* trimagnesium diphosphide (Ia-3, #206), temp. 600 K: r2SCAN phonon frequency at 50% of cumulative κ_lat (grain size 100 nm) 72 1/cm, phonon frequency at 90% of cumulative κ_lat (grain size 100 nm) 162 1/cm
* Ga5O12Sc3 (Ia-3d, #230), temp. 300 K: r2SCAN phonon frequency at 50% of cumulative κ_lat (grain size 100 nm) 59 1/cm, phonon frequency at 90% of cumulative κ_lat (grain size 100 nm) 231 1/cm
* TeS (P1), at 300 K: r²SCAN+rVV10 phonon frequency at 50% of cumulative κ_lat (grain size 100 nm) 36 1/cm, phonon frequency at 90% of cumulative κ_lat (grain size 100 nm) 72 1/cm
* La2(CN2)3 (C2/m), at 300 K: r2SCAN phonon frequency at 50% of cumulative κ_lat (grain size 100 nm) 72 1/cm, phonon frequency at 90% of cumulative κ_lat (grain size 100 nm) 166 1/cm